Simulation summary

[a search for hops corrected in HSE06 (with a learned potential, which alone relaxed some or all structures)] KSiB3 (space group R-3m), ion: K, by: vacancy, directions: 1: migration barrier for K by vacancies along the easiest path, by HSE06 = 1.27 eV